PBEsol predicts that hexagonal TaCoGe (P63mc) (remark: without LO-TO splitting) has an ω_max(Γ) of 287 1/cm.